Calculated properties

| Compound | Case | Functional | Remark | Height between the outermost atoms [Å] | Mean outward shift of the defect site's first shell of neighbours [Å] | Largest shift of a host atom [Å] |
|---|---|---|---|---|---|---|
| YBr3 | neutral Br vacancy in a sheet, 32-atom cell | r2SCAN | doubtful: the cell's symmetry or starting geometry may have kept it from a lower structure | 3.551 | 0.483 | 0.504 |
| CdMn2Br6 | neutral manganese vacancy defect in a sheet, 36-atom cell | PBEsol | - | 3.091 | 0.110 | 0.201 |